Simulation summary

Cu2CrS4 [I-42m]
functional: r2SCAN+rVV10
unit-cell edge length a: 5.217 Å
c-axis lattice parameter: 9.946 Å
mass density: 3.771 g cm⁻³
mean nearest-neighbor separation: 2.161 Å
average interlayer spacing: 4.973 Å

Fe₄CoNi₃B₄ [Amm2], Hᵢ⁰ center, 36-atom cell
functional: DFT (r2SCAN)
electronic DOS in a window of about ±0.4 eV centered on the Fermi energy: 0.563 states/eV per atom
spin polarisation in the vicinity of the Fermi level: -47.55 %
total spin magnetic moment of the cell: 33.38 μ_B
highest spin magnetic moment among all atomic sites: 2.458 μ_B

Ruddlesden-Popper Ba2SnO4 [I4/mmm], Sc substituting for Ba, 1 in 10
functional: MACE-MPA-0 (machine-learned potential)
substitution energy: -0.27 eV

SrCo2Ga2 [P4/nmm], (100) surface, 6.2 Å film
functional: DFT-PBEsol
work function Φ: 3.57 eV